Ag2BeSnS4 [I-4]; r2SCAN; hole polaron mass 1.2 m_e
SiAsSe3 [R-3]; r2SCAN+rVV10 and r2SCAN; hole polaron mass 1.0 m_e